Simulation summary

PBE+D3(BJ) gives S₂Se₂SnZr (P2/m) (under +3% of biaxial strain in the (100) plane (on the ordered crystal's own axes)) a lattice parameter along the a axis of 5.754 Å, a lattice parameter b of 3.808 Å and a unit-cell edge length c of 6.676 Å. PET-OMAD-S (machine-learned potential) gives RbWO3 (Pm-3m) a V/N of 12.4 Å^3/atom. PBE0@PBE gives the (110) surface of zinc-blende SiGe (F-43m) (9.8 Å film, hydrogen-capped) an EA of 2.87 eV. LDA (VWN) gives a sheet of 2H-SnS2 (P-3m1) (3 layers) (remark: doubtful: it includes the strain energy of another functional's geometry) an energy of cleavage of 0.18 J m-2. DFT-PBE predicts that the (110) surface of chalcopyrite CuInS2 (I-42d) (5.9 Å film) has an EA of 4.31 eV. When CuInS2 (chalcopyrite, I-42d) is measured, the electron affinity is 4.04 eV. DFT-r2SCAN gives a 2D form of S₂TaTe₂W a DOS within ~0.4 eV of E_F of 0.496 states/eV per atom and an alloy formation energy referenced to the corresponding TaWS₄ and TaWTe₄ sheets of 1.955 meV per atom. DFT-PBE gives Al substituting for Ga (site 2 of 2) in ZrGa3 (I4/mmm) (16.7% Al) a DOS within ~0.4 eV of E_F of 0.320 states/eV per atom. DFT-r2SCAN predicts that Ge substituting for As (site 2 of 5) in Al6As5Sb (P3m1) (20% Ge) (remark: doubtful) has a M_tot per cell of 0.159 μB and a largest local magnetic moment (spin contribution) of 0.052 μB.